Simulation summary

Ca4O3S (I-42m), at 12 GPa by hybrid DFT (HSE06) -> theoretical electronic band gap 5.02 eV
GaSb₃As₄ (No. 164), on the lattice of GaAl3As4 by HSE12s -> theoretical electronic band gap 0.00 eV
LiHfRhSn (F-43m) by DFT-PBEsol -> theoretical electronic band gap 1.41 eV
YScSbAsO8 (I-4m2) by HISS -> theoretical electronic band gap 6.02 eV
LaAlO₃ (lanthanum aluminate) (No. 194) by hybrid DFT (HSE06) -> theoretical electronic band gap 5.02 eV; vs measured: LaAlO3 (amorphous): band gap 5.6 eV
ZrTaV10 (C2/m) by HISS -> theoretical electronic band gap 0.00 eV
RbAuSeS (No. 26) by hybrid DFT (HSE06) -> theoretical electronic band gap 1.95 eV
Sc₃MnIn₂ (No. 123) by WC -> theoretical electronic band gap 0.00 eV
Sn₂O₃ (tin sesquioxide) (No. 14), -2.25% biaxial strain in the (001) plane, other dimensions held by hybrid DFT (HSE06) -> theoretical electronic band gap 2.13 eV
HfAuIn (No. 216) by LAK -> theoretical electronic band gap 0.67 eV
YMoGa (No. 129) by DFT (LDA) -> theoretical electronic band gap 0.00 eV
ordered Sn₀.₂₅Si₀.₇₅ (No. 156), -3% uniaxial strain along [0001] by hybrid DFT (HSE06) -> theoretical electronic band gap 0.47 eV
Be4ZrTi (Immm), +1% biaxial strain in the (001) plane, other dimensions held by HISS -> theoretical electronic band gap 0.00 eV
ordered Ga₀.₅Al₀.₅As₀.₇₅Sb₀.₂₅ (No. 5) by HISS -> theoretical electronic band gap 1.88 eV
high-pressure δ-vanadium pentoxide, +3% shear strain between [001] and [010] by hybrid DFT (HSE06) -> theoretical electronic band gap 2.65 eV; vs measured: unstrained V2O5 (Pmmn): band gap 2.2 eV (indirect)
Ta₅VCN₅ (No. 156) by r2SCAN+SOC -> theoretical electronic band gap 0.00 eV
Ca₂SCl₂ (No. 164) by HSE06+D3(BJ) -> theoretical electronic band gap 4.80 eV
Sc₂InGa₃N₆ (No. 164) by hybrid DFT (HSE06) -> theoretical electronic band gap 2.65 eV
CaSbO₂Cl (No. 11), +2% biaxial strain in the (001) plane, other dimensions held by revTPSS -> theoretical electronic band gap 3.43 eV
ordered Ba₀.₅Ca₀.₅IrGe₃ (No. 38), at 6 GPa by HSEsol+SOC -> theoretical electronic band gap 0.00 eV
ordered In₀.₆Al₀.₄As₀.₆Sb₀.₄ (No. 160), +3% biaxial strain in the (10-10) plane by HSE12s+SOC -> theoretical electronic band gap 0.00 eV
Fe₅Ga (No. 65), +0.8% biaxial strain in the (001) plane by MS-PBEl -> theoretical electronic band gap 0.00 eV
ZrIrP (No. 216) by DFT-PBEsol (remark: doubtful: two programs disagree under PBEsol) -> theoretical electronic band gap 1.00 eV
Ti₂WCu (No. 123) by HSE03 -> theoretical electronic band gap 0.00 eV